Mg2ZnP2 (space group P3m1), conduction-band electrons | HSE06 with spin–orbit coupling | 300 K Seebeck coefficient when doped to 1e+18 carriers per cubic centimeter: -483 μV/K | 300 K Seebeck coefficient when doped to 1e+19 carriers per cubic centimeter: -288 μV/K | 300 K Seebeck coefficient when doped to 1e+20 carriers per cubic centimeter: -117 μV/K | 300 K Seebeck coefficient when doped to 1e+21 carriers per cubic centimeter: -44 μV/K